Calculations on a Ga vacancy near the interface of Al2O3 on GaN(0001) (GaN side of interface 1, the Ga-face (0001) of GaN facing Al₂O₃, 0.8 Å in, 3 N and 1 O neighbours) with hybrid DFT (HSE06) (remark: one site in one model; a metastable level; includes a wider rearrangement of the stack; not converged with the cell's size; this method missed its lab check; includes rebonding) yield a vertical trap level above EV of GaN, charge state -1 → -2 of 2.57 eV, a relaxation energy after the vertical transition from charge -1 to -2 of 0.90 eV, a vertical trap level above EV of GaN, charge state -2 → -1 of 1.09 eV, a relaxation energy after the vertical transition from charge -2 to -1 of 0.58 eV and a ΔQ between the relaxed geometries of charge states -1 and -2 of 10.6 amu^½ Å. With hybrid DFT (HSE06), we obtain for near-interface V_N, SiO₂ on the polar faces of GaN (depth 5.9 Å in GaN, interface 2 = N-polar (0001̄) GaN meeting SiO₂, 4 Ga nearest neighbours) (remark: one site in one model; a metastable level; this method missed its lab check) a vertical trap level above EV of GaN, charge state +2 → +1 of 1.35 eV, a relaxation energy after the vertical transition from charge +2 to +1 of 0.96 eV, a vertical trap level above EV of GaN, charge state +1 → +2 of -0.34 eV, a relaxation energy after the vertical transition from charge +1 to +2 of 0.74 eV and a ΔQ between the relaxed geometries of charge states +2 and +1 of 3.9 amu^½ Å. With hybrid DFT (HSE06), we obtain for H_i near the interface of Al₀.₂₅Ga₀.₇₅N grown pseudomorphically on GaN(0001) (5.2 Å into the Al0.25Ga0.75N from interface 2, the N face, (000-1), of GaN against Al0.25Ga0.75N, bonded to 1 Ga + 1 N at charge +1, bonded to 3 Ga at charge -1) (remark: one site in one model; a metastable level; this method missed its lab check; includes rebonding) a vertical trap level above EV of GaN, charge state 0 → -1 of 3.04 eV, a relaxation energy after the vertical transition from charge 0 to -1 of 1.16 eV, a vertical trap level above EV of GaN, charge state -1 → 0 of 0.94 eV, a relaxation energy after the vertical transition from charge -1 to 0 of 0.94 eV and a ΔQ between the relaxed geometries of charge states 0 and -1 of 4.0 amu^½ Å. With hybrid DFT (HSE06), we obtain for a gallium dangling bond back-bonded to three nitrogen atoms near the interface of HfO₂ with the (0001) surface of GaN (interface 1 (HfO₂ on Ga-polar GaN(0001)), 0.7 Å into the GaN) (remark: one site in one model; this method failed its lab check on Si and SiC) a vertical trap level above EV of GaN, charge state 0 → +1 of 1.61 eV, a relaxation energy after the vertical transition from charge 0 to +1 of 1.27 eV and a ΔQ between the relaxed geometries of charge states +1 and 0 of 4.5 amu^½ Å. With hybrid DFT (HSE06), we obtain for H_i near the interface of Al₀.₅Ga₀.₅N grown pseudomorphically on GaN(0001) (2.4 Å into the Al0.5Ga0.5N from interface 1, the Ga face, (0001), of GaN against Al0.5Ga0.5N, bonded to 1 N at charge +1, bonded to 2 Al + 1 Ga at charge -1) (remark: one site in one model; one charge is only metastable; its depth differs with its charge; this method missed its lab check; includes rebonding) a vertical trap level above EV of GaN, charge state 0 → +1 of 0.09 eV, a relaxation energy after the vertical transition from charge 0 to +1 of 3.57 eV and a ΔQ between the relaxed geometries of charge states +1 and 0 of 8.2 amu^½ Å. Calculations on near-interface V_N, Si₃N₄ on the polar faces of GaN (depth 3.7 Å in a-Si₃N₄ from interface 1 with the Ga face (0001) of GaN, site with 3 Si neighbours) with hybrid DFT (HSE06) (remark: one site in one model; a metastable level; the defect moves or rebonds away from this site; includes a wider rearrangement of the stack; not converged with the cell's size; this method missed its lab check; includes rebonding) yield a vertical trap level above EV of GaN, charge state 0 → +1 of 0.91 eV, a relaxation energy after the vertical transition from charge 0 to +1 of 1.84 eV and a ΔQ between the relaxed geometries of charge states +1 and 0 of 15.4 amu^½ Å.